DFT results

When C1 Ge10 Si1 (Cm, #8) (pressurized to 1 GPa) is calculated with GFN1-xTB (tight binding), the density of states within about 0.4 eV of the Fermi level is 0.119 states/eV per atom. When LuMoO4 (C2/c) is calculated with HSE06, the largest spin moment on one atom is 0.821 μB. When Cl6 K1 Na2 Y1 (R3, #146) is calculated with MACE-MPA-0 (machine-learned potential) (remark: without LO-TO splitting), the top optical phonon is 247 cm-1. We ran HSE06 on MgP2O6 (P-31m) (on the lattice of MgAs2O6) and found that its calculated band gap is 5.81 eV. We ran r2SCAN+D3(BJ) on Al1 In2 Se2 Te1 (Cm, #8) (ε_biax = -3% in the (001) plane, all other strains zero) (remark: doubtful) and found that its mean electron mass is 0.36 m_e. We ran GGA-PBEsol on Ag4 Cd1 La5 (P4/mmm, #123) (+2% biaxial strain parallel to (001)) and found that its density of states within about 0.2 eV of the Fermi level is 1.117 states/eV per atom and its mean in-plane stress, positive in tension is 0.570 GPa. We ran PET-OMat-S (machine-learned potential) on Ir1 Ni1 Sn2 Sr1 (P4/nmm, #129) and found that its lowest optical phonon at the zone centre (negative if imaginary) is -34.17 cm⁻¹. We ran SevenNet-l3i5 (machine-learned potential) on K3 Nb1 O4 (I4̄2m, #121) and found that its energy of formation is -2.16 eV/atom. When HgZnSeTe (Pmn21) is calculated with HSE06, the calculated band gap is 0.48 eV. We ran LAK on Ir1 Pd3 (P6₃/mmc, #194) and found that its density of states within about 0.2 eV of the Fermi level is 1.712 states/eV per atom. When ordered In₀.₄Ga₀.₆P₀.₈As₀.₂ (Cm, #8) (uniaxial [100] strain of +1%) is calculated with GGA-PBEsol, the volume is 22.7 Å³/atom. We ran LDA on Li2InBS4 (Ama2) (remark: doubtful: it includes the strain energy of another functional's geometry) and found that its energy relative to the I-4 order is 43.80 meV/atom.